First-principles data

Formula; Space group; Method; Result
YbCsP2O7; P2_1/c; r2SCAN; "electrons per atom (filled shells, Cs 5p) 5.9; band centre from the valence band top (filled shells, Cs 5p) -6.33 eV; electrons per atom (filled shells, Yb 5d) 1.2; band centre from the valence band top (filled shells, Yb 5d) -3.83 eV; electrons per atom (filled shells, Yb 4f) 13; band centre from the valence band top (filled shells, Yb 4f) -1.23 eV"
SnTeO4; Pnc2; r2SCAN shifted to the HSE06 gap; "onset of direct absorption at 1 per μm 3.25 eV; calculated onset above band gap 0.32 eV; onset of direct absorption at 10 per μm 4.16 eV; direct absorption at 589 nm 0.00 per μm; efficiency of an ideal solar cell 0.5 μm thick by direct absorption 2.3 %"